First-principles data

Compound & Case & Functional & Remark & Result \\
\hline
AlMe3 adsorbed on α-cristobalite SiO2(101) with 4.9 Cl per nm² & molecular adsorbate, areal density 0.61 nm⁻² & ωB97M-V//r2SCAN+rVV10 & not checked against measurements; counts from the monomer, though the vapour can be largely dimers; at best metastable, as a reacted form is lower in r2SCAN+rVV10 & energy of adsorption, negative when adsorption is favorable -0.46 eV \\
Si(nPr)(OMe)3 adsorbed on amorphous HfO2 with 6.7 OH per nm² & molecular adsorbate, areal density 0.42 nm⁻² & HSE06-D3//r2SCAN+rVV10 & not checked against measurements; one small patch, and a learned potential made the glass & energy of adsorption, negative when adsorption is favorable -1.61 eV \\
MeNH2 adsorbed on Si(100)-(2×1), with one OH and one H on each dimer, and every OH on the same side of the row & molecular adsorbate, areal density 0.85 nm⁻² & CCSD(T)-corrected RPA+rSE//r2SCAN+rVV10 & not checked against measurements & energy of adsorption, negative when adsorption is favorable -0.74 eV \\
atomic Cl adsorbed on amorphous Al2O3 with 7.2 OH per nm² & coverage 0.90 per nm² & RPBE-D3//r2SCAN+rVV10 & not checked against measurements; one small patch, and a learned potential made the glass; the surface is metastable, as it has a lower form; a bond of the surface opens & energy of adsorption, negative when adsorption is favorable -1.03 eV; E$_{ads}$ (vs. ½ Cl$_{2}$) 0.27 eV \\